DFT results

r²SCAN shifted to the HSE06 gap run on YBi(PO4)2 (I-4m2) finished: refractive index at long wavelengths = 1.85, electronic permittivity = 3.43, refractive index at 589 nm = 1.88, birefringence at long wavelengths = 0.083, birefringence at 589 nm = 0.085, Abbe number = 46
r²SCAN+rVV10 shifted to the HSE06 gap run on C10H14N2O4 (P-1, triclinic) finished: refractive index at long wavelengths = 1.89, electronic permittivity = 3.58, refractive index at 589 nm = 2.13, birefringence at long wavelengths = 0.709, birefringence at 589 nm = 1.129, onset of direct absorption at 1 per μm = 2.30 eV
r²SCAN shifted to the HSE06 gap run on AcNaP2S6 (P-1, triclinic) finished: refractive index at long wavelengths = 2.19, electronic permittivity = 4.78, refractive index at 589 nm = 2.27, birefringence at long wavelengths = 0.154, birefringence at 589 nm = 0.167, Abbe number = 20
r²SCAN shifted to the HSE06 gap run on Ta7DyO19 (P-6c2, hexagonal) finished: refractive index at long wavelengths = 2.15, electronic permittivity = 4.63, refractive index at 589 nm = 2.21, birefringence at long wavelengths = 0.060, birefringence at 589 nm = 0.071, Abbe number = 30